Calculated properties

With r2SCAN+rVV10, we obtain for Rb4STe in P4/mmm, No. 123 a hole mass (in the ab plane) of 6.4 m_e and a hole mass (along c) of 8.3 m_e. Calculations on Ni3Zn in I4/mmm, No. 139 with r²SCAN (remark: metallic, and in good metals electrons carry most of the heat) yield a bulk over shear modulus of 2.40, a longitudinal sound speed of 5.73 km/s, a transverse sound speed of 2.97 km/s, a mean sound speed of 3.32 km/s, a Debye temperature of 444 K and a minimum lattice thermal conductivity of 1.3 W/(m K). Calculations on CsF6HgZn in Imma, No. 74 with r²SCAN yield a states at the Fermi level per eV per atom of its element (Hg 5d) of 0.59, a states at the Fermi level per eV per atom of its element (Zn 3d) of 0.26 and a states at the Fermi level per eV per atom of its element (F 2p) of 0.27. With r²SCAN, we obtain for ScHf6N8 in Fm-3m a mean Bader basin volume (Sc) of 7.9 Å³, a mean Bader basin volume (Hf) of 10.9 Å³ and a mean Bader basin volume (N) of 13.4 Å³. Calculations on ZrPd3In2 in P4/mmm with r²SCAN yield a nearest neighbours (Zr–Pd) of 2.82 Å and a nearest neighbours (Pd–In) of 2.86 Å. With r²SCAN, we obtain for ErO6Pm2Rb3 in C2/m, No. 12 a mean Bader basin volume (Rb) of 23.6 Å³, a mean Bader basin volume (Pm) of 16.6 Å³, a mean Bader basin volume (Er) of 13.2 Å³ and a mean Bader basin volume (O) of 16.2 Å³. With r²SCAN, we obtain for Ag2Pd3S in P4_132, No. 213 an elastic constant (C11) of 146 GPa, an elastic constant (C12) of 113 GPa and an elastic constant (C44) of 29.5 GPa. Calculations on Ru3TaY2 in Cmmm, No. 65 with r²SCAN yield a nearest neighbours (Ta–Ru) of 2.66 Å and a nearest neighbours (Y–Ru) of 2.79 Å. Calculations on Ba4Bi2O in I4/mmm with r2SCAN+rVV10 shifted to the HSE06 gap yield a refractive index at long wavelengths of 2.98, an electronic permittivity of 8.91, a refractive index at 589 nm of 3.83, a birefringence at long wavelengths of 0.123, a birefringence at 589 nm of 0.744 and an onset of direct absorption at 1 per μm of 1.08 eV. With r²SCAN, we obtain for NbNi14Ti in P4/mmm, No. 123 a quadrupole coupling size (Nb) of 4.90 MHz and a highest NQR line (Nb) of 0.816 MHz. Calculations on Ba(OH)2 in P21/c with HSE06 yield a calculated band gap of 6.33 eV. With r²SCAN, we obtain for SrAu11Ga in C2/m a mean Bader basin volume (Sr) of 18.1 Å³, a mean Bader basin volume (Au) of 19.9 Å³ and a mean Bader basin volume (Ga) of 12.4 Å³. Calculations on C22H40N10O8 in P-1, No. 2 with r2SCAN with spin–orbit coupling yield a r2SCAN gap with the coupling of 4.11 eV. Calculations on InGaF4 in Cmcm with r²SCAN yield a quadrupole coupling size (Ga) of 26.2 MHz and a highest NQR line (Ga) of 13.1 MHz. With r²SCAN, we obtain for Ti2Ni2Zn3 in R-3m an interband ε2 (0.5 eV) of 51, an interband ε2 (0.75 eV) of 33, an interband ε2 (1 eV) of 35, an interband ε2 (1.25 eV) of 36, an interband ε2 (1.5 eV) of 31 and an interband ε2 (2 eV) of 22. Calculations on β-cerium disulfide with r²SCAN yield a mean Bader charge (Ce) of 1.88 e and a mean Bader charge (S) of -0.94 e. Calculations on Na4P2S6 in C2/m with r2SCAN with spin–orbit coupling yield a r2SCAN gap with the coupling of 3.19 eV. Calculations on rhodochrosite (manganese carbonate) with r2SCAN+U yield a field gradient Vzz (O) of 12.2 ×10²¹ V/m², a field gradient's asymmetry (O) of 0.95, a quadrupole coupling size (O) of 7.54 MHz and a highest NQR line (O) of 2.01 MHz. Calculations on Au2Ca5Pd2 in Cmce, No. 64 with r²SCAN yield a states at the Fermi level of 0.54 per eV per atom. Calculations on Ge2RhYZn in I-4m2, No. 119 with r²SCAN yield a unscreened plasma energy of free electrons of 3.86 eV, a least unscreened plasma energy over polarisations of 3.73 eV, a lowest plasmon of 15.97 eV, a plasmonic quality −ε1/ε2 at 633 nm of 0.04, a sunlight absorbed by an opaque piece of 46 % and a daylight through a 10 nm film of 29 %. Calculations on Y3Cu4B4C3 in I4/mmm with r²SCAN yield a resistivity times mean free path along worst axis of 39.1 ×10⁻¹⁶ Ω m². With r²SCAN, we obtain for NdCoSi3 in I4mm a mean interband ε2 from 800 to 2500 nm of 31. Calculations on the 155Gd Mössbauer spectrum of GdY15O24 in C2 with r²SCAN yield an isomer shift against a source in SmPd3 (Gd) of 0.48 mm/s, a quadrupole coupling (Gd) of -6.25 mm/s, a field gradient Vzz (Gd) of -14.2 ×10²¹ V/m² and a field gradient's asymmetry (Gd) of 0.48. With r²SCAN, we obtain for Ba3MgSr4 in P4/mmm, No. 123 a nearest neighbours (Sr–Mg) of 3.65 Å, a nearest neighbours (Sr–Sr) of 4.16 Å and a nearest neighbours (Ba–Ba) of 4.25 Å.